According to r²SCAN, TiPd3Si3 [P21/m] has an E_f of -0.52 eV per atom. At the HSE level, monoclinic InMg₃N₃ [P2/m, monoclinic] shows a theoretical minimum direct band gap of 2.07 eV.